crystal & symmetry & system & functional & surface energy γ [J/m^2] \\
\hline
Nb$_{4}$Sc$_{4}$Ba$_{7}$KO$_{24}$ (310) surface & P-43m & - & r2SCAN meta-GGA & 1.26 \\
BaSr3HfSnO7S & C2/m & (110) surface & r2SCAN meta-GGA & 1.04 \\